{"compound": "amorphous oxide with a metal composition of In:Ga:Zn = 1:1:4", "system": "Zn atom (bonded to 4 O and 1 H; to 5 O without the defect; 1.86 Å from the defect) at an O vacancy holding one H (charge +1; as H on metal; the missing O was bonded to 1 In and 3 Zn; nearest metals Zn at 1.9 Å, Zn at 1.9 Å, Zn at 1.9 Å, In at 2.4 Å and Zn at 3.4 Å)", "method": "r2SCAN", "remark": "such values missed their lab check; a learned potential made the glass", "zinc-67 quadrupolar coupling C_Q [MHz]": 10.3, "η (EFG)": 0.40}
{"compound": "SiO2 (silica)", "space_group": "No. 152", "system": "α-quartz structure, in shear on (11-20) along [0001], other stresses relaxed", "method": "r2SCAN", "remark": "the indices depend on the axes' setting, which may be turned 180° about c from the usual one", "ε_⊥ (normal to the slip plane) at shear strain γ = 1.4% [%]": 0.0, "ε_⊥ (normal to the slip plane) at shear strain γ = 3.5% [%]": 0.1, "ε_⊥ (normal to the slip plane) at shear strain γ = 7% [%]": 0.3, "ε_⊥ (normal to the slip plane) at shear strain γ = 8.8% [%]": 0.7, "ε_⊥ (normal to the slip plane) at shear strain γ = 9.6% [%]": 1.2, "ε_⊥ (normal to the slip plane) at shear strain γ = 10.1% [%]": 1.7}
{"compound": "product complex of the gas-phase reaction C6H5NH2 + Si(OH)3(Si(OH)3) → SiH(OH)3 + Si(OH)3(NHC6H5)", "system": "singlet; second reactant: a molecular model of an oxygen vacancy, which is an Si-Si bond; surface modeled: silica", "method": "ωB97M-V//ωB97X-D3(BJ)", "remark": "not checked against measurements", "298 K enthalpy referenced to the isolated reactants [kJ/mol]": -148.8}
{"compound": "O vacancy near the interface of HfO2/SiO2 on Si(001)", "system": "0.3 Å into the Si from interface 1, the upper (001) face of Si against SiO2, total charge 0, reaction: Si-Si + H2O → Si-OH + H-Si", "method": "r2SCAN+rVV10 + transition-state theory with a kT/h prefactor", "remark": "one path at one site in one model; not checked against measurements", "log10 of the ZPE-corrected forward rate constant in s⁻¹ at 125 °C": -25.8, "log10 of the ZPE-corrected forward rate constant in s⁻¹ at 400 °C": -9.8, "log10 k_−1 (k_−1 in s⁻¹, reverse step, ZPE-corrected) at 125 °C": -6.7, "log10 k_−1 (k_−1 in s⁻¹, reverse step, ZPE-corrected) at 400 °C": 1.5}
{"compound": "Al(acac)(CH3)2 adsorbed on Mo(110)", "system": "acac: acetylacetonate", "method": "rev-vdW-DF2", "remark": "some starts fell apart, so it may be short-lived", "adsorption zero-point energy difference, adsorbed minus free state [eV]": -0.11, "net charge of the adsorbed species by Bader analysis [e]": -1.26, "Δφ on adsorption at 1.75 nm² per adsorbate [eV]": -0.60, "highest adsorbate normal-mode frequency (harmonic approximation) [cm^-1]": 3065}
{"compound": "initially bare wurtzite ZnO(10-10), after adsorbing 8.9 HBr per nm²", "system": "1.34 nm² cell", "method": "r2SCAN+rVV10", "remark": "a rebuilt layer, which a real surface needn't reach", "valence-band maximum (VBM) of the upper half-slab on the absolute vacuum scale [eV]": -7.56, "LUMO level of the upper half of the slab relative to vacuum [eV]": -5.87}
{"compound": "Cl substituting for Ni at the Σ9 (221)[1-10] symmetric tilt grain boundary in CsCl-type NiAl", "system": "one solute atom per 0.74 nm²", "method": "RPBE", "remark": "not checked against measurements; the fracture surfaces are metastable; a lower, rearranged form isn't counted; the cut leaves faces that lie above the crystal's plain ones", "change in Griffith work of interfacial separation per solute atom (Rice-Wang, negative if embrittling), solute at the energetically preferred site on either fracture surface [eV]": -4.25}
{"compound": "clean Cu(100) surface", "system": "C atom (in C3H9Si; bonded to 3 H and Si; one of 3 alike) of the adsorbed product of the step SiMe3(NMe2) → SiMe3* + NMe2*, coverage 0.99 per nm²", "method": "PBEsol ΔSCF on r2SCAN+rVV10 geometries", "remark": "its lab check passed, but had no case like this; the product may have lower forms", "carbon 1s electron binding energy below the Fermi level after calibration against a single experimental peak [eV]": 283.76}
{"compound": "OSG (SiCOH) with one methyl group per three Si atoms (modeled as Si30C10O55H30)", "system": "one H2O molecule, at one cell's bottleneck, centred 1.13 Å from the nearest atom of the undisturbed glass, closest contact H to O 1.84 Å, at the transition state", "method": "r2SCAN+rVV10", "remark": "the glass is a bond-switching model", "net Bader charge on the molecule [e]": 0.00, "longest intramolecular bond length [Å]": 0.973, "maximum atomic displacement of the glass [Å]": 1.45, "glass strain energy [eV]": 0.42}
{"compound": "oxidative addition Ni(CO)3(g) + CH3CH2I(g) → Ni(C2H5)I(CO)3(g)", "method": "PW6B95-D3(BJ)//ωB97X-D3(BJ)", "remark": "the same calculation in ωB97M-V missed its lab check on transition metals' reaction enthalpies; the path may end in a higher isomer of the product", "enthalpy change from reactants to products at 298 K [kJ/mol]": -4.8}
{"compound": "cluster of 3 Ni atoms on Si(111) terminated by a single H on each top Si atom", "system": "lowest form found, including any reaction with the surface", "method": "r2SCAN+rVV10", "remark": "it reacts with the surface, and a lower structure may well be missing", "shortest Ni-Ni internuclear distance in the cluster [Å]": 2.50, "nearest-neighbour distance to surface H [Å]": 1.54, "Σm_Hirshfeld over the cluster atoms (spin only) [μB]": 0.0, "cluster/support interaction energy with the isolated cluster kept at its adsorbed geometry (positive for attraction) [eV]": 8.69}
{"compound": "In-doped wurtzite Al0.83Sc0.17N with In on 16.7% of cation sites", "system": "stress-free, one quasi-random Al32Sc8In8N48 cell", "method": "HSE06", "piezoelectrically stiffened longitudinal sound velocity along the c axis [km s⁻¹]": 8.66}
{"compound": "B20 RhGe", "space_group": "P213", "system": "r2SCAN structure", "method": "LAK", "resistivity–mean free path product, constant-λ approximation [×10⁻¹⁶ Ω m²]": 62.3}
{"compound": "amorphous Si3N4 with 4.3 NH2 and 4.3 NH per 100 Å² of surface", "system": "reaction [CH3O3S]* + Ru(tmm)(CO)3 → [CH3O3S]Ru(tmm)(CO)2* + CO (Ru(tmm)(CO)3 = tricarbonyl(trimethylenemethane)ruthenium) at a full inhibitor layer of methanesulfonic acid (bound by MeSO3H + NH2* → CH3SO3* + NH3; 3.4 per nm²), less one molecule per cell,, 1.16 nm² cell, gas at 10 Pa", "method": "transition-state theory on optB88-vdW//r2SCAN+rVV10", "remark": "not checked against measurements; its edge-sharing tetrahedra may be unusually reactive; one patch of a glass that a learned potential made; the slab has a lower form; with estimated vibrations", "lg(k_des/s⁻¹) for gaseous product desorption, T = 250 °C": 12.9}
{"compound": "low-density non-crystalline InGaZnO4 (mass density 5.53 g/cm³)", "system": "Zn atom (bonded to 5 O; 3.47 Å from the defect) at an O vacancy holding two H (charge +2; as one H on metal and a hydroxyl; the missing O was bonded to 2 In and 1 Zn; nearest metals In at 2.1 Å, In at 2.1 Å, Zn at 2.6 Å, Zn at 3.6 Å and Zn at 3.6 Å)", "method": "HSE06 on r2SCAN geometries", "remark": "such values missed their lab check; a learned potential made the glass", "zinc-67 quadrupolar coupling C_Q [MHz]": 14.8}
{"compound": "aqueous equilibrium C6H20N4²⁺ ⇌ C6H19N4⁺ + H⁺", "system": "ligand, in any protonation state: triethylenetetramine", "method": "r2SCAN-D4/SMD//B3LYP-D4 with no outer waters and a literature proton hydration energy", "remark": "the same calculation in ωB97M-V/SMD missed its lab check; the method's mean absolute error on like measurements is 3.4 log units", "acid dissociation constant (pKa) at 25 °C": 8.2}
{"compound": "binding of the H2PO4⁻ anion to [Cd(H2O)7]²⁺ yielding [Cd(H2PO4)(H2O)5]⁺ + 2 H2O in water", "system": "ligand, in any protonation state: phosphate", "method": "ωB97M-V/SMD//B3LYP-D4 with 12 explicit outer waters plus a DLPNO-CCSD(T) correction found without them", "remark": "the same calculation in ωB97M-V/SMD missed its lab check; the method's mean absolute error on like measurements is 2.3 log units", "binding constant expressed as log10 K at 25 °C": 3.1}
{"compound": "clean (010)-oriented NiSi surface (Pnma convention, b shorter than a and c)", "system": "C atom (bonded to 2 O and C, and to Si of the surface) of intact adsorbed EtCOOH, coverage 0.89 per nm²", "method": "r2SCAN ΔSCF on r2SCAN+rVV10 geometries", "remark": "its lab check passed, but had no case like this; the thin slab distorts; the surface is metastable, as it has a lower form; at best metastable, as a reacted form is lower; a bond of the surface opens", "carbon 1s electron binding energy below the Fermi level after calibration against a single experimental peak [eV]": 286.68}
{"compound": "W(110): AlH2(N(CH3)2)* -> AlH(N(CH3)2)* + H*", "method": "rev-vdW-DF2", "remark": "this method puts whole depositions too far uphill", "reaction energy at infinite separation of the adsorbed species [eV]": -0.20}
{"compound": "single Co adatom on clean RuO2(110)", "system": "unreacted with the surface", "method": "PBEsol", "remark": "the same calculation in r2SCAN+rVV10 missed its lab check; the slab's magnetism may be an artefact", "adsorption energy relative to the isolated gas-phase atom (positive = exothermic) [eV]": 4.03}
{"compound": "B2 RuAl", "space_group": "Pm-3m", "system": "Mo on Ru's site", "method": "PBEsol", "remark": "not checked against measurements", "ΔE^f (hydrostatic, ΔV/V_0 = -1.5%) [meV]": 78, "ΔE^f (hydrostatic, ΔV/V_0 = +1.5%) [meV]": -76, "ΔE_f at -2% biaxial strain in the (001) plane [meV]": 106, "ΔE_f at +2% biaxial strain in the (001) plane [meV]": -112, "ΔE^f (σ ∥ [100], ε = -1%) [meV]": 18, "ΔE^f (σ ∥ [100], ε = +1%) [meV]": -18}
{"compound": "Si3Ge in the P-4m2 structure with 4.17% Sn occupancy of the Si sublattice (1.5×10²¹ cm⁻³)", "system": "ordered alloy, periodic array of neutral dopants, site beside 2 Si and 2 Ge, at the undoped r2SCAN lattice, site symmetry mm2, no spin-orbit coupling", "method": "HSE06 on r2SCAN geometries", "remark": "not checked against measurements; another form is close in energy, and other methods may prefer it", "conduction electron group velocity as a fraction of the undoped band's at the filling level for one electron per dopant atom, corrected for folding by the dopant superlattice": 1, "unfolded conduction-band spectral weight at the Fermi level expected for one electron per dopant [%]": 97, "Sn-projected weight of the conduction band at the E_F expected for one electron per dopant [%]": 4.1, "site-projected conduction-band weight (replaced atom, before doping, at the level reached with one electron per dopant) [%]": 3.0}
{"compound": "free-standing rock-salt (Fm-3m) MgO(210) slab with 16 cation layers", "system": "2×1 cell, with 4 H2O taken up on each face per 39 Å² cell", "method": "r2SCAN+rVV10", "remark": "not checked against measurements", "mean Bader charge of the cations in cation layer 1, counted inward from the surface and averaged over the two faces [e]": 1.68, "mean Bader charge of the cations in cation layer 2, counted inward from the surface and averaged over the two faces [e]": 1.68, "mean Bader charge of the cations in cation layer 3, counted inward from the surface and averaged over the two faces [e]": 1.67, "mean Bader charge of the cations in cation layer 4, counted inward from the surface and averaged over the two faces [e]": 1.67, "mean Bader charge of the cations in cation layer 5, counted inward from the surface and averaged over the two faces [e]": 1.67, "mean Bader charge of the cations in cation layer 6, counted inward from the surface and averaged over the two faces [e]": 1.67}
{"compound": "an isolated pair of neutral Cr and In atoms", "system": "lowest electronic state found, spin-unrestricted", "method": "scalar-relativistic Hartree-Fock", "remark": "unlike r2SCAN's", "number of spin-up minus spin-down electrons with the atoms 1.2 Å apart": 7, "number of spin-up minus spin-down electrons with the atoms 1.3 Å apart": 7, "number of spin-up minus spin-down electrons with the atoms 1.4 Å apart": 7, "number of spin-up minus spin-down electrons with the atoms 1.5 Å apart": 7, "number of spin-up minus spin-down electrons with the atoms 1.6 Å apart": 7, "number of spin-up minus spin-down electrons with the atoms 1.8 Å apart": 7}